Simulation summary

optB88-vdW//rev-vdW-DF2 gives the reaction cyclo[C(CH3)CHC(CH3)OSiO]* → SiOC(CH3)(CHC(CH3)(O))* on Rh(111) (remark: the same calculation in rev-vdW-DF2 missed its lab check) an intrinsic activation energy of the surface step, from the adsorbed reactant of 0.49 eV.
rev-vdW-DF2 gives bond scission in Mo(NH3)Cl2* to give MoCl2* and NH3* on a β-Mo2N(001) slab terminated by Mo and N atoms (remark: this method missed its lab check) an intrinsic activation energy of the surface step, from the adsorbed reactant of 0.88 eV.
r2SCAN+rVV10//rev-vdW-DF2 predicts that the reaction MoHCp2* → MoH(Cp)* + (Cp)* on Mo(111) (remark: the same calculation in rev-vdW-DF2 missed its lab check; the barrier may be too low, as DFT didn't follow the whole path; the barrier may be far too high, as the path may not begin at the reactant's lowest pose) has an intrinsic activation energy of the surface step, from the adsorbed reactant of 0.71 eV.
r2SCAN+rVV10//rev-vdW-DF2 gives TiH(NH)F(ads) → TiH(NH)(ads) + F(ads) on TiN(100) with mixed N/Ti termination (remark: the same calculation in rev-vdW-DF2 missed its lab check) an intrinsic activation energy of the surface step, from the adsorbed reactant of 1.88 eV.